r2SCAN with semicore states gives an In atom (bonded to 5 O at 2.07 to 2.20 Å) in amorphous In-Ga-Zn-O (In:Ga:Zn = 3:1:1) (melt-quench model no. 2, without defects) (remark: such values missed their lab check, which had only other elements; a learned potential made the glass) a QCC C_Q for In-115 of 296 MHz.
HSE06 predicts that a Si dangling bond (backed by three Si) with added F near the interface of SiO2 on Si(001) (0.8 Å into the Si from interface 2) (remark: one site in one model; the site was built around H, so may be tight; a lower structure may be missing; not checked against measurements) has a binding energy with respect to atomic F (positive = exothermic binding), q = 0 → 0 of 5.54 eV, a F detachment energy to a free atom (electron chemical potential at the Si valence band top, positive if bound) of 5.54 eV, a F detachment energy to a free atom (electron chemical potential at Si midgap, positive if bound) of 5.54 eV and a binding energy Eb with respect to a free F atom (EF at the Si CBM, Eb > 0 if bound) of 5.24 eV.
RPBE//rev-vdW-DF2 predicts that the reaction Co(acac)* + H* → Co* + Hacac* on Al/Co-terminated CoAl(110) (Hacac: acetylacetone (enol), acac: acetylacetonate) (remark: this method puts whole depositions too far uphill; the program warned about an electronic state; may include the slab's own magnetism) has a ΔrE for separately adsorbed species of 1.14 eV.
RPBE ΔSCF on r2SCAN+rVV10 geometries gives a surface W atom (bonded to 10 W, and to S of the adsorbate; level with the adsorbate-free surface's top heavy atom; one of 3 alike) beside reacted H2S (split into S (on W) and 2 × H (on W)) on bare (110)-oriented tungsten surface (areal coverage of 0.88 per square nanometer) (remark: its lab check passed, but had no case like this; other products may be lower) an EB(W 4f7/2) (EF = 0, calibrated to one experimental line) of 31.27 eV and a XPS chemical shift of W 4f7/2 from the substrate component of -0.12 eV.
r2SCAN+rVV10 predicts that a free-standing ZrO₂ slab (parent phase: non-polar orthorhombic Pbcn, orientation: (001), cation layers: 6) (indexing cell 5.0 Å × 5.6 Å × 5.2 Å, H₂O uptake of 2 per 28 Å² per side) (remark: not checked against measurements; only metastable; rough) has a singlet-to-triplet excitation energy of 5.2 eV.
PBEsol + Landauer transport predicts that the asymmetric 43.1° grain boundary (3 -15 5)/(13 -9 3) (Σ37) in fcc Rh (remark: the same calculation in r2SCAN missed its lab check) has a resistance-area product of 0.425 fΩ m², a mean electron reflection probability for incidence from the (3 -15 5) grain of 50.3 %, a mean electron reflection probability for incidence from the (13 -9 3) grain of 49.4 % and a Landauer conductance per unit cross-sectional area of 1.171 ×10¹⁵ S/m².
HSE06 predicts that Hᵢ migration in rhombohedral LaAlO₃ (path: the lowest for long-range travel, charge +1) (remark: rough, as the host's stress is far from linear; a rival form or path lies close; an unconfirmed saddle; not checked against measurements) has a minimum eigenvalue of ΔPij = Pij(saddle) − ⟨Pij(ground state)⟩, averaged over orientations, P being the elastic dipole tensor (positive for expansion) of -4.7 eV, an intermediate principal component of the activation elastic dipole, saddle point minus orientation-averaged ground state (positive if it expands the crystal) of 1.1 eV and a largest principal value of the saddle-point elastic dipole tensor relative to the orientationally averaged ground-state dipole tensor (positive for lattice expansion) of 6.0 eV.
PBEsol gives the band of the skeletal bend at C bonded to C and three F (mixed with the skeletal bend at C bonded to C and two O; the 3rd highest in wavenumber of 4 such; 3 modes per cell) at the reacting site after the step OH* + CF3COOH → O2CCF3* + H2O on HfO₂(-111) (monoclinic, hydroxylated, terminal OH 2.3/nm², bridging OH 2.3/nm²) (cell covering 1.3 square nanometres) (remark: not checked against measurements; the product may have lower forms) an integrated IR absorption intensity per cell, polarised along the surface normal of 12 km/mol.
r2SCAN on HSE06 geometries gives P on the Al site in AlN (charge -1, spin 1/2, about Cs symmetry, nucleus: N with 3 Al at 1.82 to 1.83 Å, 2.52 Å from the atom with the most spin) (remark: this charge is never the stable one) an e²Qq/h (¹⁴N) of 0.72 MHz and a Voronoi atomic spin population ρ of 0.174 electrons.
LAK on r2SCAN+rVV10 geometries predicts that 2H-WS2 (P63/mmc) with Ta on 4.17% of the W sites (7.7×10²⁰ cm⁻³) (bulk layered crystal, periodic array of neutral dopants, at the undoped r2SCAN+rVV10 lattice, no spin-orbit coupling) (remark: the same calculation in HSE06 missed its lab check) has a calculated host band gap change from the same number of free holes alone (jellium countercharge, no dopant atoms) of 0.003 eV, a Drude effective mass of the pure host with as many valence-band holes on a homogeneous negative background of 0.777 m0 and an unscreened ħω_p (undoped host, same hole concentration in jellium) of 1.17 eV.
transition-state theory on optB88-vdW//r2SCAN+rVV10 gives HfI4 adsorbed on a full inhibitor layer of acetic acid (bound by AcOH → C2H3O2* + ½ H2; 6.7 per nm²) on Cu (111), bare (cell footprint 1.48 nm²) (remark: not checked against measurements; with estimated vibrations) a common logarithm of k_des in s⁻¹ for the molecularly adsorbed species leaving intact at 150 °C of 12.2.
r2SCAN+rVV10 gives the HCl/amorphous SiO₂ adsorption system, dried surface with strained, exposed silicon and 1.4 free OH per nm² (molecular adsorption, coverage 0.69 nm⁻²) (remark: one small patch, and a learned potential made the glass; the surface is metastable, as it has a lower form) a Q_Bader(adsorbate), net of -0.03 e and a vacuum level shift upon adsorption of 0.45 eV.
ωB97M-V//ωB97X-D3(BJ) gives gaseous RuF(CO)2⁺ (singlet, cation of: dicarbonylfluororuthenium) (remark: a ground state's spin is unsure) a singlet–triplet splitting ΔEST (triplet minus singlet, no ZPE) of 0.05 eV.
r2SCAN gives a Ga atom (neighbours O at 1.85, 1.90, 1.98 and 2.24 Å; nearest metal Ga at 3.00 Å; 1.95 Å from the defect) with the most spin in its sphere at an O vacancy (charge +1; the missing O was bonded to 3 Ga; nearest metals Ga at 1.7 Å, Ga at 2.0 Å, Ga at 2.3 Å, Ga at 3.3 Å and Ga at 3.3 Å) in Ga₂O₃ in the amorphous phase (remark: not checked against measurements; a learned potential made the glass; this method's Ga and In couplings were 30 to 70% too small in two measured radicals; the isotropic part lacks core polarization; this form is never the stable one in HSE06) a ⁶⁹Ga isotropic HFC constant of 1581 MHz, a principal value of A(⁶⁹Ga) with the smallest magnitude of 1521 MHz, a ⁶⁹Ga hyperfine principal value (intermediate in magnitude) of 1524 MHz and a largest-magnitude principal value of the ⁶⁹Ga hyperfine tensor of 1699 MHz.
optB88-vdW//PBE0-D3(BJ) predicts that the gas-phase reaction cyclo[C(CH3)(SiI3)CHCHCHCH] → cyclo[CHCHCHCHCI(CH3)] + SiI2 (remark: not checked against measurements) has an enthalpy change for the reaction at 298 K of 238.8 kJ/mol.
ωB97M-V//ωB97X-D3(BJ) gives the formation of the TaF₂⁺/OH⁻ ion pair in electron collisions with free TaF₂(OH) molecules (remark: not checked against measurements) a thermochemical threshold at 0 K of 11.98 eV.
HSE06 on r2SCAN geometries gives an O atom (bonded to 1 In, 1 Ga and 1 Zn; 2.80 Å from the defect) at an O vacancy holding one H (charge -1; as H on metal; the missing O was bonded to 1 In and 3 Zn; nearest metals Ga at 1.5 Å, In at 1.8 Å, Zn at 2.5 Å, Zn at 2.6 Å and Zn at 3.3 Å) in amorphous In-Ga-Zn-O (In:Ga:Zn = 1:1:4) (remark: such values missed their lab check; a learned potential made the glass; metals trap two of the electrons, and in HSE06 such forms are almost never as stable as charge +1) a ¹⁷O QCC (C_Q) of 5.40 MHz.
r2SCAN-D4//ωB97X-D3(BJ) predicts that Cl⁻ production by DEA to gas-phase TeO₂Cl₂ with TeO₂Cl as the neutral fragment (remark: not checked against measurements) has a thermochemical threshold at 0 K of -1.35 eV.
RPBE//rev-vdW-DF2 gives Al(Me-amd)(CH₃)* → Al(Me-amd)* + CH₃* on the Al/Sc-terminated Al₃Sc(111) surface (Me-amd: N,N'-dimethylacetamidinate) a forward barrier Ea,fwd, referenced to the adsorbed reactant of 0.91 eV.
scalar-relativistic r2SCAN predicts that a single gas-phase pair of neutral B and Pt atoms (energetically lowest electronic state obtained) has an energy separation of the two lowest-lying electronic configurations found at an internuclear distance of 0.2 Å of 0.14 eV, an energy separation of the two lowest-lying electronic configurations found at an internuclear distance of 0.25 Å of 0.06 eV, an energy separation of the two lowest-lying electronic configurations found at an internuclear distance of 0.3 Å of 0.31 eV and an energy separation of the two lowest-lying electronic configurations found at an internuclear distance of 0.35 Å of 0.87 eV.
LAK gives Y₂Zn₁₇ (R-3m) (structure optimized with r2SCAN) an average Fermi velocity of 7.96 ×10⁵ m/s.
r2SCAN predicts that polar orthorhombic (Pca21) HfO2 with Ba on 3.12% of the cation sites and compensating vacancies on 1.56% of the O sites ((001) film at -2% biaxial strain, one quasi-random Hf31BaO63 cell, single domain, axis 1 the long one and 3 along the polarization as counted from fluorite) (remark: not checked against measurements) has a piezoelectric modulus e33 of -0.70 C/m², a piezoelectric modulus e31 of -1.03 C/m², a piezoelectric modulus e32 of -1.57 C/m², a piezoelectric modulus e15 of -0.09 C/m² and a piezoelectric modulus e24 of 0.68 C/m².
LDA on r2SCAN geometries predicts that the (110) antiphase boundary in GaAs (F-43m) (offset in-plane from the ideal structure, free-hole density nh = 10×10²⁰/cm³) (remark: not checked against measurements) has a planar fault energy of 369 mJ/m².
HISS predicts that N on O's site near the interface of amorphous SiO2 on amorphous InGaZnO4 (model 2) (1.8 Å into the amorphous SiO2 from interface 1) (remark: one site in one model; the same calculation in HSE06 missed its lab check) has a trap energy ET − EV for the +2/+1 transition, with respect to the a-InGaZnO₄ valence band of 1.39 eV, a trap energy ET − EV for the +1/0 transition, with respect to the a-InGaZnO₄ valence band of 1.72 eV and a trap energy ET − EV for the 0/-1 transition, with respect to the a-InGaZnO₄ valence band of 3.16 eV.